PET-OMAD-S (machine-learned potential) predicts that ScAgTe$_2$ (P$\bar{4}$2$_1$m, #113) has a compression modulus of 51 GPa.